DFT results

r²SCAN on HSE06 geometries gives Mg on Si's site next to Sc on Si's site in 4H-SiC in P63mc (4H polytype, charge +1, spin 2, on the hexagonal site of Si and the quasi-cubic site of Si, about Cs symmetry, nucleus: C with 2 Si at 1.82 Å, 1 Mg at 2.09 Å and 1 Sc at 2.16 Å, 3.3 Å from the atom with the most spin) (remark: the ground state is unsure) a N↑ − N↓ in the atom's Voronoi cell of 0.549 electrons. HSE predicts that O on P's site next to interstitial H in zinc-blende InP in F-43m (charge +1, spin 1/2, about C3v symmetry, nucleus: In with 1 H at 2.42 Å and 3 P at 2.54 Å, 2.42 Å from the atom with the most spin) (remark: this charge is never the stable one) has a N↑ − N↓ in the atom's Voronoi cell of 0.237 electrons, an atomic s spin population ρs (PAW sphere) of 0.056 electrons, a l = 1 component of the spin population in the atom's PAW sphere of 0.224 electrons and a d-orbital spin population in the atom's PAW sphere of 0.009 electrons. r²SCAN on HSE06 geometries gives Se on O's site in monoclinic ZrO2 in P21/c (charge -1, spin 1/2, on the O site with 3 Zr at a mean 2.09 Å, about C1 symmetry, nucleus: Zr with 6 O at 2.14 to 2.27 Å and 1 Se at 2.49 Å, with the most spin) a N↑ − N↓ in the atom's Voronoi cell of 0.338 electrons. r²SCAN on HSE06 geometries gives a substitutional Ag impurity at the Si site in zinc-blende SiGe (an ordered alloy, charge -1, spin 1, about C3v symmetry, nucleus: Ge with 3 Si at 2.36 to 2.37 Å and 1 Ag at 2.44 Å, 2.44 Å from the atom with the most spin) (remark: the ground state is unsure) a N↑ − N↓ in the atom's Voronoi cell of 0.010 electrons. DD-PBE0 on HSE06 geometries gives a substitutional Ga impurity at the Al site next to a substitutional Cl impurity at the O site in alpha-alumina (charge 0, spin 1/2, about C1 symmetry, nucleus: Cl with 3 Al at 2.13 to 2.23 Å and 1 Ga at 2.43 Å, part of the defect, 2.43 Å from the atom with the most spin) (remark: this charge is never the stable one) a N↑ − N↓ in the atom's Voronoi cell of 0.046 electrons. DD-PBE0 on HSE06 geometries gives a vacant O site next to a substitutional Y impurity at the La site in hexagonal lanthanum oxide in No. 164 (charge +1, spin 1/2, on the O site with 6 La at a mean 2.73 Å, about Cs symmetry, nucleus: La with 7 O at 2.35 to 2.78 Å, 6.14 Å from the atom with the most spin, mean of 2 alike) a N↑ − N↓ in the atom's Voronoi cell of 0.001 electrons. DD-PBE0 on HSE06 geometries predicts that a Li interstitial defect next to a substitutional Pt impurity in c-silicon (charge -1, spin 1, about Cs symmetry, nucleus: Si with 4 Si at 2.35 to 2.37 Å, 3.7 Å from the atom with the most spin, mean of 2 alike) (remark: the ground state is unsure; sensitive to the k-mesh) has a N↑ − N↓ in the atom's Voronoi cell of 0.041 electrons. DD-PBE0 on HSE06 geometries predicts that a substitutional Y impurity at the Hf site next to a substitutional Ta impurity at the Hf site in monoclinic hafnium oxide (charge +1, spin 1/2, about C1 symmetry, nucleus: Hf with 7 O at 2.06 to 2.18 Å, 2.15 Å from the atom with the most spin) has a N↑ − N↓ in the atom's Voronoi cell of -0.015 electrons. r²SCAN on HSE06 geometries predicts that a substitutional Si impurity next to a substitutional Mg impurity in cubic C (carbon) in No. 227 (charge +1, spin 1/2, about Cs symmetry, nucleus: C with 3 C at 1.52 to 1.53 Å and 1 Si at 1.82 Å, 4.18 Å from the atom with the most spin) (remark: probably depends on the cell's size) has a N↑ − N↓ in the atom's Voronoi cell of 0.070 electrons. DD-PBE0 on HSE06 geometries predicts that a H interstitial defect next to a substitutional B impurity at the Si site in tetragonal HfSiO₄ (hafnium silicate) in No. 141 (charge +1, spin 1/2, about C1 symmetry, nucleus: Hf with 8 O at 2.05 to 2.33 Å, 2.33 Å from the atom with the most spin) has a N↑ − N↓ in the atom's Voronoi cell of -0.006 electrons. HSE gives Fe on Ge's site in diamond-cubic Ge in Fd-3m (at the measured lattice, charge -2, spin 2, about D2d symmetry, nucleus: Ge with 4 Ge at 2.45 Å, 7.99 Å from the atom with the most spin, mean of 8 alike) a N↑ − N↓ in the atom's Voronoi cell of 0.005 electrons, an atomic s spin population ρs (PAW sphere) of 0.001 electrons and a l = 1 component of the spin population in the atom's PAW sphere of 0.002 electrons. r²SCAN on HSE06 geometries gives a substitutional Y impurity at the Hf site next to a substitutional La impurity at the Zr site in HfZrO₄ (HZO) in No. 7 (polar orthorhombic phase, Hf and Zr in alternate (001) planes, charge -1, spin 1/2, about C1 symmetry, nucleus: Y with 7 O at 2.19 to 2.31 Å, part of the defect, 4.5 Å from the atom with the most spin) (remark: this charge is never the stable one) a N↑ − N↓ in the atom's Voronoi cell of 0.000 electrons. DD-PBE0 on HSE06 geometries predicts that Tc on Ga's site in InGaZnO4 in P2/m (Ga and Zn ordered in rows, charge 0, spin 2, about Cs symmetry, nucleus: Tc with 5 O at 2.00 to 2.20 Å, part of the defect and with the most spin) has a N↑ − N↓ in the atom's Voronoi cell of 3.221 electrons. PBEsol on HSE06 geometries predicts that a substitutional Ca impurity at the Sn site in rutile tin dioxide (charge -1, spin 1/2, about Cs symmetry, nucleus: Sn with 6 O at 1.99 to 2.08 Å, 4.77 Å from the atom with the most spin) has a N↑ − N↓ in the atom's Voronoi cell of -0.001 electrons.